First-principles data

Q: What does hybrid DFT (HSE06) give for a platinum-on-zirconium substitution in monoclinic zirconium oxide (P21/c) (charge -3, spin 1/2, about C1 symmetry, nucleus: O with 1 Pt at 2.03 Å and 3 Zr at 2.07 to 2.23 Å, 2.03 Å from the atom with the most spin) (remark: this charge is never the stable one)?
A: The ¹⁷O HFC principal value Aii (lowest in magnitude) is -7.08 MHz, the principal component of A(¹⁷O) with the second-largest magnitude is -7.38 MHz, the largest-magnitude principal value of the ¹⁷O hyperfine tensor is -13.8 MHz and the core-polarization contribution to the ¹⁷O isotropic hyperfine coupling constant is 0.81 MHz.

Task: estimate the hybrid DFT (HSE06) result for Mg on Al's site next to Zn on Al's site in alpha-Al2O3 (R-3c) (charge +1, spin 3/2, about C1 symmetry, nucleus: O with 2 Al at 1.85 to 1.93 Å, 1 Mg at 1.95 Å and 1 Zn at 1.98 Å, 4.2 Å from the atom with the most spin).
Answer: ¹⁷O HFC principal value Aii (lowest in magnitude) 1.26 MHz, principal component of A(¹⁷O) with the second-largest magnitude 6.42 MHz, largest-magnitude principal value of the ¹⁷O hyperfine tensor -46.2 MHz and core-polarization contribution to the ¹⁷O isotropic hyperfine coupling constant 16.0 MHz

Q: What does hybrid DFT (HSE06) give for a lutetium-on-hafnium substitution in ferroelectric orthorhombic hafnium dioxide (charge 0, spin 1/2, about C1 symmetry, nucleus: O with 2 Hf at 2.03 to 2.14 Å and 1 Lu at 2.43 Å, 2.34 Å from the atom with the most spin) (remark: a lower, rearranged state exists; the defect's images may have set the spin's place; the electron may be partly the host's own)?
A: The ¹⁷O HFC principal value Aii (lowest in magnitude) is 23.4 MHz, the principal component of A(¹⁷O) with the second-largest magnitude is 24.6 MHz, the largest-magnitude principal value of the ¹⁷O hyperfine tensor is -179 MHz and the core-polarization contribution to the ¹⁷O isotropic hyperfine coupling constant is 58.1 MHz.

Task: estimate the hybrid DFT (HSE06) result for a silver-on-hafnium substitution in ordered Hf0.5Zr0.5O2 (Pc) (polar orthorhombic phase, Hf and Zr in alternate (001) planes, charge 0, spin 1/2, about C1 symmetry, nucleus: O with 2 Zr at 2.09 to 2.10 Å, 1 O at 2.20 Å, 1 Ag at 2.53 Å and 1 Hf at 2.69 Å, with the most spin).
Answer: ¹⁷O HFC principal value Aii (lowest in magnitude) 48.3 MHz, principal component of A(¹⁷O) with the second-largest magnitude 49.5 MHz, largest-magnitude principal value of the ¹⁷O hyperfine tensor -228 MHz and core-polarization contribution to the ¹⁷O isotropic hyperfine coupling constant 80.0 MHz